Simulation summary

β-Si3N4 in No. 176, Ge-on-Si substitution adjacent to a N vacancy defect, S = 1/2 center of charge 0 and roughly Cs symmetry, on the N site coordinated by 3 Si at 1.73 Å on average by PBEsol on HSE06 geometries → net spin on all the Ge atoms 0.10 electrons, net spin on all the N atoms 0.33 electrons, net spin on all the Si atoms 0.56 electrons
NbRh in No. 123, cell and coordinates from the r²SCAN meta-GGA by DFT (r2SCAN) (remark: the lattice has imaginary phonons at 295 K in one or more functionals) → ballistic conductance per area (across the (001) plane) 1.17 ×10¹⁵ S/m², ballistic conductance per area (across the (100) plane) 1.18 ×10¹⁵ S/m², ballistic conductance per area (across the (110) plane) 1.28 ×10¹⁵ S/m², ballistic conductance per area (across the (101) plane) 1.31 ×10¹⁵ S/m², ballistic conductance per area (across the (111) plane) 1.33 ×10¹⁵ S/m²
Hf0.5Zr0.5O2:Ti (Pca2₁, Ti on 6.25% of cation sites), (111) film, 0% biaxial strain, one Hf15Zr15Ti2O64 SQS by DFT (PBEsol) (remark: not checked against measurements) → lattice constant a 5.235 Å, lattice constant b 5.013 Å, lattice constant c 5.039 Å
reaction chain-C6* → 2 CCC* on Al/Sc-terminated Al3Sc(111), chain-C6: a chain of bare carbon atoms by rev-vdW-DF2 → C-C distance in the transition state (breaking bond) 2.06 Å, magnitude of the transition state's imaginary frequency (rigid slab) 406 cm-1, net Bader charge on the adsorbate in the transition state -5.04 e, zero-point correction to the forward barrier -0.07 eV
the reaction Ni(C2H4)Cl* → NiCl* + C2H4* on Al/Ni-terminated NiAl(110) by r2SCAN+rVV10//rev-vdW-DF2 (remark: this method puts whole depositions too far uphill) → reaction energy (each species adsorbed separately) 0.73 eV
AlH(CH3)2 adsorbed on Al/Ir-terminated IrAl(110) by optB88-vdW//rev-vdW-DF2 (remark: the same calculation in rev-vdW-DF2 missed its lab check; a bond is so stretched that an adsorbate may be little more than its pieces) → adsorption energy (negative if bound) -2.78 eV, formation energy (against Al(s), CH4(g) and H2(g)) -1.17 eV
reaction MoF6* + Si* → MoF5* + SiF* on Si-terminated hexagonal MoSi2(10-11) by r2SCAN+rVV10//rev-vdW-DF2 (remark: this method puts whole depositions too far uphill; the surface itself rearranges) → reaction energy (each species adsorbed separately) -1.00 eV
YNiGe2 in Cmcm, r2SCAN structure, axes a < c < b by hybrid DFT (HSE06) → product ρλ of resistivity and mean free path (constant mean free path, along a) 13.4 ×10⁻¹⁶ Ω m², product ρλ of resistivity and mean free path (constant mean free path, along b) 21.6 ×10⁻¹⁶ Ω m², product ρλ of resistivity and mean free path (constant mean free path, along c) 12.4 ×10⁻¹⁶ Ω m², product ρλ of resistivity and mean free path (constant mean free path, from the conductivity's mean over directions) 14.8 ×10⁻¹⁶ Ω m²